Formula	Symmetry	System	Method	Remark	Result
La3FeGa3Ge2	P-62m	(10-10)-oriented surface, thickness t = 12.3 Å	HSE06	doubtful	N(E) within ~0.2 eV of E_F 0.147 states/eV per atom
In2BSb3	I-4m2	-	r²SCAN	-	mean atomic volume 29 A^3/atom
In6N5As	P31m	-	WC	doubtful: it includes the strain energy of another functional's geometry	enthalpy of formation -0.1 eV per atom
FeCoNi2	P-3m1	(10-10)-oriented surface, thickness t = 8.5 Å	PBEsol	-	E_vac − E_F 5.0 eV